Computed values

crystal; space group; case; theory; remark; surface energy [J/m²]
monoclinic GaInPAs(010) surface; Cm; thickness t = 4.1 Å; PET-OMat-S+D3(BJ) (machine-learned potential); -; 0.61
TiSb2; I4/mcm; (101) surface, 4.3 Å film; DFT (LDA); doubtful: it includes the strain energy of another functional's geometry; 1.21